DFT results

Task: estimate the DFT-PBEsol result for MgSc2Se2Te2 (space group C2) (on the lattice of MgAl2Se2Te2).
Answer: mean electron mass 1.36 m_e